Calculated properties

Task: estimate the DFT (r2SCAN) result for Rh on the vanadium site (Rh_V) (12-fold site) in tetragonal V5Se4 (space group I4/m, tetragonal) (1 out of 15) (remark: doubtful: the cells may differ in a second way, such as a distortion that only some of them made, so their differences needn't come from the stated change).
Answer: lattice constant a 9.102 Å, lattice constant c 3.586 Å, mean distance from the doped site to its 12 nearest neighbours 2.628 Å and change in volume per atom 3.579 %

Q: What does DFT-PBEsol give for orthorhombic UWB4 (space group Cmmm, orthorhombic)?
A: The lattice constant a is 7.311 Å, the lattice constant b is 9.322 Å and the lattice constant c is 3.606 Å.